Calculations on Ba2InAl [Imm2] with DFT-r2SCAN yield a lightness (L*) of 75, a colour parameter a* of 1, a CIE 1976 b* coordinate of 3 and a chroma (C*_ab) of 3. With DFT-r2SCAN, we obtain for YbAg₃Al₂ [Cmmm, No. 65] a lightness (L*) of 78, a colour parameter a* of 1, a CIE 1976 b* coordinate of 4 and a chroma (C*_ab) of 4.